Computed values

We ran HSE06 on r2SCAN geometries on a Zn atom (neighbours O at 1.90, 1.94 and 2.06 Å; H at 1.60 Å; nearest metal Ga at 2.93 Å; 1.6 Å from the defect) at interstitial H (charge -1; as H on metal; nearest metals Zn at 1.6 Å, Ga at 1.8 Å, In at 2.8 Å, In at 3.1 Å and In at 3.3 Å) in amorphous In-Ga-Zn oxide (In:Ga:Zn = 2:1:2) (remark: such values missed their lab check; a learned potential made the glass; usually not the lowest form at this charge; the sign means little, as η is near 1) and found that its zinc-67 quadrupolar coupling C_Q is -22.4 MHz and its electric field gradient asymmetry parameter is 0.93. When a Zn atom (bonded to 5 O at 1.94 to 2.31 Å) in amorphous oxide of Ga and Zn in the atomic ratio 1:2 (no defects, quench #3) is calculated with LAK on r2SCAN geometries (remark: such values missed their lab check; a learned potential made the glass; the sign means little, as η is near 1), the zinc-67 quadrupolar coupling C_Q is -21.1 MHz. When a Zn atom (bonded to 4 O; 3.08 Å from the defect) at an O vacancy holding two H (charge +2; as one H on metal and a hydroxyl; the missing O was bonded to 1 In and 2 Zn; nearest metals Zn at 1.9 Å, Zn at 2.0 Å, In at 2.2 Å, Zn at 2.7 Å and Zn at 3.1 Å) in amorphous InGaZnO_x (In/Ga/Zn molar ratio 5/1/6) is calculated with HSE06 on r2SCAN geometries (remark: such values missed their lab check; a learned potential made the glass), the zinc-67 quadrupolar coupling C_Q is 22.8 MHz. We ran LAK on r2SCAN geometries on a Zn atom (bonded to 4 O at 1.91 to 2.08 Å) (the higher in coupling of 2 such) in amorphous oxide of Ga and Zn in the atomic ratio 1:5 (no defects, quench #4) (remark: such values missed their lab check; a learned potential made the glass) and found that its zinc-67 quadrupolar coupling C_Q is 30.6 MHz. When a Zn atom (bonded to 4 O; 3.26 Å from the defect) at an O vacancy holding two H (charge 0; as two H on metals; the missing O was bonded to 3 In and 1 Zn; nearest metals Zn at 1.9 Å, In at 2.1 Å, In at 2.2 Å, In at 2.8 Å and In at 3.0 Å) in amorphous In-Zn oxide (In:Zn = 1:1) is calculated with HSE06 on r2SCAN geometries (remark: such values missed their lab check; a learned potential made the glass), the zinc-67 quadrupolar coupling C_Q is 26.8 MHz. We ran HSE06 on r2SCAN geometries on a Zn atom (bonded to 4 O; to 5 O without the defect; 2.27 Å from the defect) at an O vacancy (charge +2; the missing O was bonded to 1 In, 1 Ga and 2 Zn; nearest metals Ga at 2.2 Å, Zn at 2.2 Å, Zn at 2.3 Å, In at 2.5 Å and Zn at 2.9 Å) in amorphous InGaZnO_x (In/Ga/Zn molar ratio 1/3/6) (remark: such values missed their lab check; a learned potential made the glass) and found that its zinc-67 quadrupolar coupling C_Q is 34.2 MHz. When a Zn atom (bonded to 5 O; 2.47 Å from the defect) at interstitial H (charge -1; as a hydroxyl; nearest metals Ga at 2.2 Å, Zn at 2.4 Å, Zn at 2.5 Å, Ga at 2.5 Å and Zn at 2.6 Å) in amorphous In-Ga-Zn oxide (In:Ga:Zn = 1:2:1) is calculated with HSE06 on r2SCAN geometries (remark: such values missed their lab check; a learned potential made the glass; metals trap two of the electrons, and in HSE06 such forms are almost never as stable as charge +1; includes a lasting rearrangement of the glass), the zinc-67 quadrupolar coupling C_Q is 22.2 MHz. When a Zn atom (bonded to 4 O at 1.93 to 2.09 Å) in amorphous oxide of In and Zn in the atomic ratio 2:1 (no defects, quench #8) is calculated with LAK on r2SCAN geometries (remark: such values missed their lab check; a learned potential made the glass), the zinc-67 quadrupolar coupling C_Q is 36.4 MHz.